When CuV2Ti in F-43m, no. 216 is calculated with GGA-PBEsol, the N(E) within ~0.2 eV of E_F is 1.110 states/eV per atom, the mean Fermi velocity ⟨v_F⟩ is 2.357 10⁵ m/s, the shear modulus (VRH average) is 53.36 GPa, the isotropic Young's modulus in the Voigt–Reuss–Hill (VRH) scheme is 144.9 GPa, the C11 is 222.0 GPa and the C12 is 144.4 GPa.